Simulation summary

When NbRh₈(001) (space group I4/mmm, #139) (5.7 Å film) is calculated with PBEsol, the work function φ is 4.90 eV.